Calculated properties

crystal; symmetry; system; functional; remark; formation energy (EF = Eg/2) [eV]; favored charge state for the Fermi level at the gap center [e]
ordered AlSb0.5As0.5; P-4m2; Si in an interstitial position (Si_i), chemically ordered alloy, elemental reservoirs (Δμi = 0 for all species); rev-vdW-DF2 with HSE06 band edges; "a lower state may be missing; not checked against measurements"; 2.44; 2